Computed values

MACE-MPA-0 (machine-learned potential) predicts that the La-Ga compound La<sub>5</sub>Ga<sub>2</sub> (Ibam) has a mean atomic volume of 30 Å3/atom.

DFT-PBEsol gives the (1 0 0) surface plane of rubidium magnesium silver telluride (RbMgAgTe<sub>2</sub>) (I-4m2) (11.2 Å thin film) an ionization potential of 3.9 eV.

DFT (r2SCAN) predicts that N<sub>S</sub> (3-fold site) in magnesium titanium sulfide (MgTi<sub>4</sub>S<sub>8</sub>) (R-3m) (1 of 32 replaced) has a unit-cell edge length a of 6.833 angstrom, a cell length c of 18.49 angstrom, an average bond length at the dopant site (3 nearest neighbors) of 1.921 angstrom and a relative change in mean atomic volume of -0.320 %.

BEEF-vdW gives the Ba-Sr-Pt-Zn compound BaSrPtZn (R3m) a D(E) averaged from about 0.4 eV below to about 0.4 eV above E<sub>F</sub> of 0.742 states/eV per atom.